First-principles data

Ga_As near the Al2O3/In0.5Ga0.5As(110) interface, 3.1 Å into the In0.5Ga0.5As from interface 1, the upper (110) face of In0.5Ga0.5As against Al2O3, site bonded to 2 Ga + 2 In; TASK (remark: one site in one model; the same calculation in HSE06 missed its lab check); thermodynamic charge transition level ε(0/-2) referenced to the In0.5Ga0.5As valence band maximum 0.73 eV